| crystal | space group | case | theory | remark | result |
|---|---|---|---|---|---|
| Li3Al2(0001) slab | R-3m, No. 166 | 4.7 Å film | DFT (PBE) | - | N(E) within ~0.2 eV of EF 0.575 states/eV per atom |
| FeB | Cmcm | (001) surface, 8.9 Å film | DFT (PBEsol) | - | N(E) within ~0.2 eV of EF 0.779 states/eV per atom; DOS spin polarization near EF -52.44 %; maximum local spin moment 1.652 μ_B |
| HfZrCN | R3m | (11-20) surface, 6.5 Å film | DFT (PBEsol) | doubtful | N(E) within ~0.2 eV of EF 0.498 states/eV per atom |
| NbW(010) slab | Cmme, No. 67 | 6.8 Å film | DFT (PBEsol) | - | N(E) within ~0.2 eV of EF 1.002 states/eV per atom |
| 1T-VTe2 | P-3m1 | sheet, 1 layer | DFT-LDA | - | N(E) within ~0.2 eV of EF 0.864 states/eV per atom; DOS spin polarization near EF -12.73 %; maximum local spin moment 0.250 μ_B |
| TiSeTe | P3m1, No. 156 | - | PBE+D3(BJ) | - | N(E) within ~0.2 eV of EF 0.417 states/eV per atom; Fermi velocity averaged over the Fermi surface 3.896 10⁵ m/s |
| Pt3Pd2(100) slab | C2/m, No. 12 | 4.0 Å film | DFT (PBEsol) | - | N(E) within ~0.2 eV of EF 1.528 states/eV per atom |
| PdNiGaAs(100) slab | Pmn21, No. 31 | 5.2 Å film | DFT (PBEsol) | - | N(E) within ~0.2 eV of EF 0.595 states/eV per atom |
| CuPt-ordered GaAs0.5Sb0.5 | R3m, No. 160 | - | DFT (PBEsol) | doubtful | N(E) within ~0.2 eV of EF 0.027 states/eV per atom |
| Ti2NbCN2(010) slab | Imm2, No. 44 | 4.3 Å film | DFT (PBEsol) | doubtful | N(E) within ~0.2 eV of EF 0.460 states/eV per atom |
| V5S4(110) slab | I4/m, No. 87 | 18.8 Å film | AM05 | - | N(E) within ~0.2 eV of EF 0.777 states/eV per atom |
| NiAu | R-3m | (10-10) surface, 4.1 Å film | DFT (PBE) | - | N(E) within ~0.2 eV of EF 1.380 states/eV per atom; DOS spin polarization near EF -73.94 %; maximum local spin moment 0.839 μ_B |
| Pb2CGe(11-20) slab | R3m, No. 160 | 6.1 Å film | DFT (PBEsol) | - | N(E) within ~0.2 eV of EF 0.319 states/eV per atom |
| Sn4As3(10-11) slab | R-3m, No. 166 | 10.6 Å film | DFT (PBE) | - | N(E) within ~0.2 eV of EF 0.353 states/eV per atom |
| RuAl2Co | Fm-3m | (110) surface, 6.2 Å film | DFT (PBE) | - | N(E) within ~0.2 eV of EF 1.019 states/eV per atom |
| VO2 | - | slab model of the (100) surface, about 9 Å thick, with S for the outermost O | r2SCAN meta-GGA | - | N(E) within ~0.2 eV of EF 0.277 states/eV per atom; DOS spin polarization near EF 81.81 %; maximum local spin moment 1.170 μ_B |
| WRuN | P4/nmm, No. 129 | - | r2SCAN+rVV10 | - | N(E) within ~0.2 eV of EF 0.666 states/eV per atom |
| WPI | P63mc | sheet, 3 layers | DFT-LDA | - | N(E) within ~0.2 eV of EF 0.379 states/eV per atom |
| β-Bi2Pd(100) slab | - | 5.0 Å film | DFT (PBEsol) | - | N(E) within ~0.2 eV of EF 0.576 states/eV per atom |
| TiWNi2 | P4/mmm | (110) surface, 5.6 Å film | r2SCAN+rVV10 | - | N(E) within ~0.2 eV of EF 0.955 states/eV per atom; DOS spin polarization near EF -5.23 %; maximum local spin moment 0.749 μ_B |
| NaCl-type AlAs(110) slab | - | 13.0 Å film | DFT (PBEsol) | doubtful | N(E) within ~0.2 eV of EF 0.297 states/eV per atom |
| anti-NiAs-type NbN(10-10) slab | - | 12.8 Å film | DFT (PBEsol) | - | N(E) within ~0.2 eV of EF 0.448 states/eV per atom |
| NiSBr | Pmmn, No. 59 | - | DFT-LDA | - | N(E) within ~0.2 eV of EF 0.572 states/eV per atom |
| PdTaNbSe6 | Cm, No. 8 | - | rev-vdW-DF2 | - | N(E) within ~0.2 eV of EF 0.169 states/eV per atom |
| Y2AlSi2 | Immm, No. 71 | - | DFT (PBEsol) | - | N(E) within ~0.2 eV of EF 0.483 states/eV per atom |
| B2 PdAl | Pm-3m | (110) surface, 8.6 Å film | DFT (PBE) | - | N(E) within ~0.2 eV of EF 0.399 states/eV per atom |
| Sn | - | (111) film, about 8 Å thick | DFT-LDA | - | N(E) within ~0.2 eV of EF 0.465 states/eV per atom |
| ZrN(10-10) slab | P63/mmc, No. 194 | 8.2 Å film | DFT (PBE) | - | N(E) within ~0.2 eV of EF 0.390 states/eV per atom |
| AgF2 | P21/c | - | DFT-LDA | - | N(E) within ~0.2 eV of EF 0.531 states/eV per atom |
| TiNbSi2 | Immm | (100) surface, 3.6 Å film | PW91 | - | N(E) within ~0.2 eV of EF 1.142 states/eV per atom |
| TaC(11-20) slab | P63mc, No. 186 | 6.9 Å film | DFT (PBE) | doubtful: the average over energy may be far from the value at the Fermi level itself, and can even change the other way | N(E) within ~0.2 eV of EF 0.384 states/eV per atom |
| 1T-VS2 | P-3m1 | sheet, 2 layers | r2SCAN+D3(BJ) | - | N(E) within ~0.2 eV of EF 0.737 states/eV per atom |